First-principles data

| crystal | system | method | remark | result |
|---|---|---|---|---|
| gaseous V(OiPr)4 | - | PBE0-D3(BJ) | - | dipole moment of the molecule, μ 1.64 D; energy of the highest-lying occupied molecular orbital -6.06 eV; theoretical H-L gap 4.58 eV; zero-point energy (ZPE) 1032.2 kJ mol⁻¹; S⦵(298 K) 684 J/(mol K); harmonic vibrational frequency of the most intense IR band 1016 cm^-1 |
| gas-phase reaction As(iBu)Cl2 → AsCl2 + iBu | - | PBE0-D3(BJ) | - | d(As-C) to the leaving ligand in the reactant 1.962 Å; total Wiberg-Mayer bond order to the leaving ligand 0.96; relaxed force constant of the dissociating bond 231 N/m; QTAIM charge of the leaving ligand in the reactant -0.19 e; ΔE$_{elec}$ for dissociation into unrelaxed fragments 292 kJ mol⁻¹ |
| amorphous HfO$_{2}$ film surface with an areal OH density of 6.7/nm² | reaction O-[C3H9Si]* + MoCl5 → O-MoCl4* + [C3H9Si]Cl at a full inhibitor layer of (dimethylamino)trimethylsilane (bound by SiMe3(NMe2) + H* → SiC3H9* + C2H7N; 2.5 per nm²), less one molecule per cell,, 1.19 nm² cell, gas at 10 Pa | transition-state theory on optB88-vdW//r2SCAN+rVV10 | not checked against measurements; one patch of a glass that a learned potential made; other bonds change too; with estimated vibrations | log10 of the site-normalised net rate (s⁻¹) at 250 °C, parallel reactions not considered -8.9; log10 of the site-normalised net rate (s⁻¹) at 400 °C, parallel reactions not considered -4.2; log10 of the site-normalised net rate (s⁻¹) at 550 °C, parallel reactions not considered -3.4 |
| reaction RuCp2(g) + CH3CH(CH3)OH(g) → Ru(s) + 2 CpH(g) + CH3C(CH2)OH(g) | - | rev-vdW-DF2 | this method missed its lab check, putting depositions too far uphill | electronic energy of reaction 1.24 eV; reaction Gibbs energy at 200 °C with all gaseous species at partial pressures of 1 bar 0.20 eV; reaction Gibbs energy at 300 °C with all gaseous species at partial pressures of 1 bar 0.00 eV; reaction Gibbs energy at 400 °C with all gaseous species at partial pressures of 1 bar -0.19 eV |